Formula & Symmetry & Case & Theory & Work function [eV] \\
\hline
YPt2Sn & Fm-3m & (111) surface & DFT-r2SCAN & 4.43 \\
cobalt palladium phosphide (CoPdP) & P4/nmm, #129 & (111)-oriented surface, nonmagnetic calculation & DFT-r2SCAN & 5.00 \\
Ti3Pt intermetallic & Pm-3m, #221 & (111)-oriented surface & DFT-r2SCAN & 4.28 \\
ZrCd2Tl intermetallic & P4/mmm, #123 & (111)-oriented surface & DFT-r2SCAN & 4.13 \\
CsCl-type ZnLa & - & (211)-oriented surface & DFT-r2SCAN & 3.06 \\
CuBe & Pm-3m & (110) surface & DFT-PBE & 5.04 \\
niobium molybdenum boride (NbMoB) & Cmcm, #63 & (151)-oriented surface & DFT-r2SCAN & 3.85 \\
Re2Al intermetallic & I4/mmm, #139 & (110)-oriented surface & DFT-r2SCAN & 4.74 \\
Mn2CN3 & R-3m, #166 & (10-14)-oriented surface & DFT-r2SCAN & 4.00 \\
Zr3Pd4Cd & Im-3m & (211) surface & DFT-r2SCAN & 3.59 \\
Pd2ZnAl2 intermetallic & P-3m1, #164 & (11-20)-oriented surface & DFT-r2SCAN & 4.58 \\
ScCo intermetallic & Pm-3m, #221 & (110)-oriented surface & DFT-r2SCAN & 4.20 \\